Computed values

| Compound | Space group | Case | Method | Result |
|---|---|---|---|---|
| strontium yttrium fluoride (SrYF$_5$) | C2/c | antisite Y on the Sr sublattice (Y$_{\mathrm{Sr}}$) | HSE06 | transition level above valence band (+1/0) 8.36 eV; transition level below conduction band (+1/0) 1.12 eV; transition level above valence band (0/-1) 8.76 eV; transition level below conduction band (0/-1) 0.72 eV; transition level above valence band (-1/-2) 9.18 eV; transition level below conduction band (-1/-2) 0.31 eV |
| CuPPtSe$_2$ | Cmc2$_1$ | (010) face, terminated by Cu over Se | r2SCAN | outer atoms move out from slab middle (Cu) -0.42 Å |